Calculated properties

1. TaWMo2 in Immm, (100) surface, 11.1 Å film: r²SCAN+SOC density of states within about 0.2 eV of the Fermi level 0.738 states/eV per atom
2. tetragonal barium manganese ruthenium phosphide BaMnRuP2(100) in No. 119, film thickness 3.9 Å: DFT (r2SCAN) (remark: doubtful: it includes the strain energy of another functional's geometry) surface energy 1.18 J/m2
3. Sc2Se3 in P21/m, (010) surface, 7.6 Å film: PET-OMat-S (machine-learned potential) surface energy 0.54 J/m2
4. cubic intermetallic RuRh3 in No. 221: MS-PBEl density of states within about 0.4 eV of the Fermi level 1.173 states/eV per atom
5. monoclinic intermetallic TaPt3Ni(001) in No. 15, film thickness 4.4 Å: HSE12s (remark: doubtful: it includes the strain energy of another functional's geometry) surface energy 2.02 J/m2
6. V9Ir in C2/m: DFT (r2SCAN) density of states within about 0.2 eV of the Fermi level 1.137 states/eV per atom
7. tetragonal intermetallic Ca3MgAg2 in No. 123, neutral vacant Mg site, 24-atom host supercell, chemical potentials taken from the elemental phases: DFT (r2SCAN) defect formation energy 0.76 eV
8. rhombohedral scandium germanide Sc3Ge2 in No. 148, Ta dopant on a Sc site (13-fold site), substitution level 1/18: hybrid DFT (HSE06) density of states within about 0.4 eV of the Fermi level 0.467 states/eV per atom